Simulation summary

Task: estimate the DFT (PBEsol) result for diffusion of the pair of substitutional Ni and a vacancy on Cu sites along the (211) twin boundary in θ-CuAl2 (remark: not checked against measurements).
Answer: segregation energy from the same defect in bulk CuAl2 (negative if bound) -0.48 eV

Q: What does r2SCAN+rVV10 give for diffusion of the Cu vacancy along the coincidence interface of Al-terminated θ-CuAl2(001) with two sheets of graphene (matched at 3:20 surface cells, rotated by 15°, graphene strained by 3.5% and -0.4%) (remark: the same calculation in r2SCAN missed its lab check; an idealized interface)?
A: The segregation energy from the same defect in bulk CuAl2 (negative if bound) is 0.15 eV.